DFT results

1. Y<sub>2</sub>ZnTiO<sub>6</sub> [P2<sub>1</sub>/c]: r2SCAN bulk-to-shear modulus ratio 2.32, v<sub>l</sub> 7.18 km s⁻¹, transverse sound velocity 3.76 km s⁻¹, average sound velocity 4.20 km s⁻¹, Debye characteristic temperature 556 K, κ<sub>L</sub>,min 1.6 W m⁻¹ K⁻¹